DFT results

ScAl2B5N8 (P3m1) by vdW-DF2 (remark: doubtful: the average over energy may be far from the value at the Fermi level itself, and can even change the other way) -> density of states N(E) averaged over approximately E<sub>F</sub> ± 0.4 eV 0.196 states/eV per atom
Ti<sub>5</sub>Cu<sub>6</sub>Al (Immm, no. 71), biaxially strained by +0.8% in the (010) plane by DFT (PBEsol) -> density of states N(E) averaged over approximately E<sub>F</sub> ± 0.4 eV 0.933 states/eV per atom, spin polarisation near the Fermi level 8.09 %, maximum local spin moment 0.749 Bohr magnetons, energy difference ΔE with respect to the unstrained lattice 0.567 meV/atom, mean in-plane stress (negative in compression) 0.873 GPa